First-principles data

* tetragonal HfZr$_{5}$Rh$_{4}$Cu$_{2}$ (I4mm): vdW-DF-cx (remark: doubtful: it includes the strain energy of another functional's geometry) mixing enthalpy with respect to P4/mmm Hf$_{3}$Rh$_{2}$Cu and P4/mmm Zr$_{3}$Rh$_{2}$Cu 2.859 meV per atom